DFT results

Calculations on AgIO3 (space group R-3) with HSE06 yield a computed least direct gap of 3.93 eV. Experimentally, AgIO3 (Pca21) has a band gap of 3.4 eV (approximate value).
Calculations on SnBr2 (space group Pnma) with HSE06 yield a computed least direct gap of 3.52 eV. In the lab, it shows a band gap of 3.4 eV.